formula & method & remark & result \\
\hline
Ti adatom on freestanding pristine h-BN monolayer, biaxially stretched by 2% & rev-vdW-DF2 on r2SCAN+rVV10 geometries & not checked against measurements; assumes that the spin changes freely & barrier to pass through the sheet from where it lands 4.58 eV \\
isolated K adatom on free-standing graphene containing a Stone-Wales defect & r2SCAN+rVV10 & not checked against measurements & barrier to pass through the sheet from where it lands 11.85 eV \\
one Ti atom on free-standing monolayer 1H-MoS2 with O in place of one S of the upper face & r2SCAN+rVV10 & not checked against measurements; assumes that the spin changes freely & barrier to pass through the sheet from where it lands (from above) 2.68 eV; barrier to pass through the sheet from where it lands (from below) 1.76 eV \\
single Mn atom on freestanding graphene containing a C monovacancy at 2% biaxial tension & rev-vdW-DF2 on r2SCAN+rVV10 geometries & not checked against measurements & barrier to pass through the sheet from where it lands 2.10 eV \\
lone hafnium atom on a free-standing one-layer 1H-MoSe$_{2}$ membrane with one missing Se atom in the top face & RPBE on r2SCAN+rVV10 geometries & not checked against measurements; from below, a trap on the path costs more to leave; the highest hop lies on one face, not in the crossing; assumes that the spin changes freely; leaving the opening costs more & barrier to pass through the sheet from where it lands (from above) 4.07 eV \\
one titanium atom on free-standing monolayer 1H-WS$_{2}$ with a vacancy of one tungsten and all its six sulfur neighbours & rev-vdW-DF2 on r2SCAN+rVV10 geometries & not checked against measurements; the empty opening is metastable; leaving the opening costs more & barrier to pass through the sheet from where it lands 0.13 eV \\
Ni adatom on free-standing 1L 1H-MoSe$_{2}$ with a V_Mo + 3V_Se defect complex of adjacent sites, cut from the upper face & RPBE on r2SCAN+rVV10 geometries & not checked against measurements; the top is a crossing of two electronic states; assumes that the spin changes freely; leaving the opening costs more & barrier to pass through the sheet from where it lands (from above) 0.08 eV; barrier to pass through the sheet from where it lands (from below) 0.09 eV \\
one Pb atom on suspended single-layer h-BN with a double vacancy & r2SCAN+rVV10 & not checked against measurements; leaving the opening costs more & barrier to pass through the sheet from where it lands 2.42 eV \\
one Mo atom on free-standing monolayer h-BN with a single B vacancy, at 4% biaxial tension & RPBE on r2SCAN+rVV10 geometries & not checked against measurements; leaving the opening costs more & barrier to pass through the sheet from where it lands 1.21 eV \\
1T-SnS$_{2}$ monolayer, free-standing, with one top-side S point vacancy and one Al atom & rev-vdW-DF2 on r2SCAN+rVV10 geometries & not checked against measurements; may not be converged; a trap on the path costs more to leave; from below, a trap on the path costs more to leave; the highest hop lies on one face, not in the crossing & barrier to pass through the sheet from where it lands (from above) 0.62 eV; barrier to pass through the sheet from where it lands (from below) 2.45 eV \\
single Pt atom on free-standing ML 1H-MoS$_{2}$ with a pair of nearest-neighbour vacant S columns & r2SCAN+rVV10 & not checked against measurements; leaving the opening costs more & barrier to pass through the sheet from where it lands 1.45 eV \\
one Ni atom on defect-free freestanding single-layer 1T-SnS$_{2}$ & r2SCAN+rVV10 & not checked against measurements & barrier to pass through the sheet from where it lands 2.20 eV \\
one Re atom on free-standing graphene with a four-atom vacancy (one C plus its three nearest neighbours removed) whose 6 rim atoms each carry one H & RPBE on r2SCAN+rVV10 geometries & not checked against measurements; a trap on the path costs more to leave; assumes that the spin changes freely; leaving the opening costs more & barrier to pass through the sheet from where it lands 0.57 eV \\
one Rh atom on free-standing pristine graphene & HSE06+rVV10 on r2SCAN+rVV10 geometries & not checked against measurements; assumes that the spin changes freely & barrier to pass through the sheet from where it lands 9.33 eV \\
one Y atom on free-standing monolayer 1H-MoS$_{2}$ with O substituting both S atoms of one column & r2SCAN+rVV10 & not checked against measurements & barrier to pass through the sheet from where it lands 4.16 eV \\
one Cr atom on free-standing monolayer h-BN with a single B vacancy, at 6% biaxial tension & rev-vdW-DF2 on r2SCAN+rVV10 geometries & not checked against measurements; leaving the opening costs more & barrier to pass through the sheet from where it lands 0.30 eV \\